DFT results

crystal  case  theory  mean B–O distance (defect B to 2 O neighbours) [angstrom]  net integrated spin magnetization [Bohr magnetons]
low quartz (SiO2)  defect pair of a B atom occupying a Si lattice site and interstitial Cu, C1-symmetric defect with net charge 0  r²SCAN  1.425  0